Compound	Symmetry	Functional	Remark	Magnetic moment [μB per atom]
Rb2Co3Ni6In6Sn5	R3m	r2SCAN+rVV10	the magnetic order is undecided	0.16
InWO4F	C2/c	r2SCAN meta-GGA	-	0.00